alpha-quartz SiO₂ (P3₂21, trigonal), Zr–O defect pair (Zr_Si–Oᵢ), net spin 2 μB at charge +2 and 1 μB at charge +1 by r2SCAN (remark: it has rearranged away from the named sites; one vibration describes it poorly; from an extrapolated curve; such barriers missed their lab check, and real ones can be far lower) -> classical hole capture barrier at charge +1 from the configuration coordinate diagram 0.66 eV, Marcus barrier for hole capture in charge state +1 0.37 eV
corundum (Al₂O₃), F–H defect pair (F_O–Hᵢ), net spin 1 μB at charge +1 and 0 μB at charge 0 by DD-r²SCAN (remark: one charge is never the lowest (negative U); one vibration describes it poorly; such barriers missed their lab check, and real ones can be far lower) -> classical barrier for electron capture at charge state +1 (configuration-coordinate diagram) 1.18 eV, E_b (Marcus), electron capture, q = +1 0.32 eV, classical hole capture barrier at charge 0 from the configuration coordinate diagram 0.74 eV, Marcus barrier for hole capture in charge state 0 0.34 eV
zinc-blende GaAs (F-43m), vacancy of As next to interstitial H, net spin 0 μB at charge 0 and 1 μB at charge -1, in a metastable form at charge 0 and -1 by HISS (remark: one charge is never the lowest (negative U); such barriers missed their lab check, and real ones can be far lower) -> classical barrier for electron capture at charge state 0 (configuration-coordinate diagram) 0.03 eV
baddeleyite-type HfO₂, Ca–H defect pair (Ca_Hf–Hᵢ), net spin 0 μB at charge +1 and 1 μB at charge 0, in a metastable form at charge 0 by DD-r²SCAN (remark: one charge is never the lowest (negative U); the carrier changes its orbital on the way; one vibration describes it poorly; the host also self-traps holes; such barriers missed their lab check, and real ones can be far lower) -> classical hole capture barrier at charge 0 from the configuration coordinate diagram 0.75 eV
monoclinic ZrO2 (P21/c), Sr on Zr's site, net spin 1 μB at charge -1 and 0 μB at charge -2 by DD-r²SCAN (remark: one charge is never the lowest (negative U); such barriers missed their lab check, and real ones can be far lower) -> classical barrier for electron capture at charge state -1 (configuration-coordinate diagram) 1.05 eV
cubic Y₂O₃ (Ia-3, cubic), substitutional Fe impurity at the Y site (Fe_Y), on the Y site with 6 O neighbours at a mean 2.28 Å, net spin 4 μB at charge -1 and 3 μB at charge -2, in a metastable form at charge -1 by HISS (remark: a real capture probably passes through an excited state; such barriers missed their lab check, and real ones can be far lower) -> classical barrier for electron capture at charge state -1 (configuration-coordinate diagram) 0.18 eV
Ge, Bi–C defect pair (Bi_Ge–C_Ge), net spin 0 μB at charge +1 and 1 μB at charge 0 by r2SCAN (remark: from an extrapolated curve; such barriers missed their lab check, and real ones can be far lower) -> classical barrier for electron capture at charge state +1 (configuration-coordinate diagram) 0.02 eV, E_b (Marcus), electron capture, q = +1 0.00 eV, Marcus barrier for hole capture in charge state 0 0.00 eV
zinc-blende CdTe (F-43m), Pd on Cd's site, net spin 2 μB at charge 0 and 1 μB at charge -1 by HISS (remark: from an extrapolated curve; such barriers missed their lab check, and real ones can be far lower) -> classical barrier for electron capture at charge state 0 (configuration-coordinate diagram) 0.83 eV, classical hole capture barrier at charge -1 from the configuration coordinate diagram 0.37 eV
GaP, substitutional Ag impurity at the Ga site (Ag_Ga), net spin 3 μB at charge +1 and 2 μB at charge 0 by DD-r²SCAN (remark: the spin is unsure; such barriers missed their lab check, and real ones can be far lower) -> classical hole capture barrier at charge 0 from the configuration coordinate diagram 0.01 eV, Marcus barrier for hole capture in charge state 0 0.01 eV
InGaZnO4 (P2/m), Li on Zn's site next to a vacancy of In, with its cations ordered, on the In site with 6 O neighbours at a mean 2.19 Å, net spin 1 μB at charge -1 and 2 μB at charge -2, in a metastable form at charge -1 by HSE06 (remark: may be a broken-symmetry spin state; one charge is never the lowest (negative U); the carrier's state changes on the way, so the curve is extrapolated; from an extrapolated curve; such barriers missed their lab check, and real ones can be far lower) -> classical barrier for electron capture at charge state -1 (configuration-coordinate diagram) 0.16 eV, E_b (Marcus), electron capture, q = -1 0.32 eV
InP, substitutional Cr impurity at the In site (Cr_In), net spin 3 μB at charge 0 and 4 μB at charge -1 by HISS (remark: from an extrapolated curve; such barriers missed their lab check, and real ones can be far lower) -> classical barrier for electron capture at charge state 0 (configuration-coordinate diagram) 0.75 eV, classical hole capture barrier at charge -1 from the configuration coordinate diagram 0.28 eV
beta-Ga₂O₃, N–vacancy defect pair (N_O–V_O), on the O site with 4 Ga neighbours at a mean 2.01 Å and the O site with 4 Ga neighbours at a mean 2.01 Å, net spin 1 μB at charge +2 and 0 μB at charge +1, in a metastable form at charge +2 by HISS (remark: the host also self-traps holes; from an extrapolated curve; such barriers missed their lab check, and real ones can be far lower) -> classical hole capture barrier at charge +1 from the configuration coordinate diagram 0.00 eV
4H-SiC (P6₃mc, hexagonal), Be–Mg defect pair (Be_Si–Mg_Si), on the quasi-cubic site of Si and the quasi-cubic site of Si, net spin 0 μB at charge -2 and 1 μB at charge -3, in a metastable form at charge -3 by r2SCAN (remark: the spin is unsure; the pair isn't bound at some charges; such barriers missed their lab check, and real ones can be far lower) -> classical barrier for electron capture at charge state -2 (configuration-coordinate diagram) 0.62 eV, E_b (Marcus), electron capture, q = -2 1.10 eV
C (Fd-3m, cubic), substitutional Sc dopant (Sc_C), net spin 1 μB at charge 0 and 0 μB at charge -1 by r2SCAN (remark: the carrier changes its orbital on the way; from an extrapolated curve; such barriers missed their lab check, and real ones can be far lower) -> classical hole capture barrier at charge -1 from the configuration coordinate diagram 1.62 eV
bixbyite In2O3 (Ia-3), As on O's site, net spin 0 μB at charge +5 and 1 μB at charge +4, in a metastable form at charge +5 by HISS (remark: it has rearranged away from the named sites; one charge is never the lowest (negative U); an unsure charge correction; one vibration describes it poorly; from an extrapolated curve; such barriers missed their lab check, and real ones can be far lower) -> classical barrier for electron capture at charge state +5 (configuration-coordinate diagram) 0.53 eV, E_b (Marcus), electron capture, q = +5 0.11 eV
beta-Si3N4 (P63/m), C on Si's site next to Ti on Si's site, net spin 0 μB at charge -2 and 1 μB at charge -3, in a metastable form at charge -2 by r2SCAN (remark: it has rearranged away from the named sites; such barriers missed their lab check, and real ones can be far lower) -> classical barrier for electron capture at charge state -2 (configuration-coordinate diagram) 0.01 eV, E_b (Marcus), electron capture, q = -2 0.01 eV